Calculated properties

At the r²SCAN+rVV10 level, SiS2 in P21/c shows a ρ of 2.24 g/cm³, an energy above the lowest-energy combination of other phases of -427 meV/atom and an atomization energy per atom of 4.40 eV atom⁻¹. As measured, SiS2 (Ibam) has a density of 2020 kg/m³ (298 K) and a cohesive energy of 4.21 eV per atom (heats of formation).
At the PBE0 level, cubic scandium oxide in Ia3̄ shows an E_f of -3.8 eV atom⁻¹. Experimentally, Sc2O3 (Ia-3) has a formation enthalpy of -1909 kJ/mol (C-type (bcc), 298.15 K).
According to r2SCAN, monoclinic Gd₂₄BiGa₇O₄₈ in Cm (remark: the magnetic order is undecided) has a magnetization M of 0.0 μ_B/atom.
At the r2SCAN level, triclinic Sc₃Zr₄N₈ (2̄12) in P1̄ shows a r2SCAN E_ads(H₂, molecular) of -0.13 eV.
According to r2SCAN, the (109) surface of Cu8Ag in I4/mmm has a surface energy σ of 1.4 J/m2.
At the r²SCAN+rVV10 level, orthorhombic CaCd₂Se₂S (010) in Cmc2₁ shows a surface energy σ of 0.5 J/m2.
According to r2SCAN, triclinic AuW₂₃N₄₈ in P1 (remark: the magnetic order is undecided) has a magnetization M of 0.0 μ_B/atom.
According to HSEsol, rhombohedral La₆WO₁₂ in R3̄ has a computed smallest valence-to-conduction band separation at the same k-point of 4.70 eV, a ρ of 6.80 g/cm³ and an energy above the lowest-energy combination of other phases of -12 meV/atom.
According to r²SCAN+rVV10, orthorhombic Hg₂ZnTeSe₂ in Cmc2₁ has a cell volume per atom of 29 Å³/atom.
According to r2SCAN, orthorhombic La₃AgSn₃ in Cmcm has an E_f of -0.7 eV atom⁻¹.
At the r2SCAN level, tetragonal Ti₈MnCu₃ (106) in P4/mmm shows a surface energy σ of 2.0 J/m2.
At the r²SCAN+rVV10 level, K2MgMo2O8·2H2O in P-1 shows an E_f of -2.0 eV atom⁻¹.
According to r2SCAN, triclinic Co₈RuGe₈Te₇ in P1 has a ρ of 8.13 g/cm³, an energy above the lowest-energy combination of other phases of 172 meV/atom and an atomization energy per atom of 3.78 eV atom⁻¹.
At the the study of a defect (r²SCAN+rVV10, against HSE06's band edges) level, P on Te's site in NiAs-type MgTe in P63/mmc shows a defect formation energy for a midgap Fermi level, minimized over the allowed atomic chemical potentials of 0.64 eV.
At the r2SCAN level, the (110) surface of Cu3Au2 in I4/mmm shows a WF of 4.9 eV.
According to HSE06, as a correction to r²SCAN, orthorhombic strontium indate (010) in Pnma has an ionization energy I from DFT-HSE06 of 6.20 eV and a HSE06 electron affinity of 2.69 eV.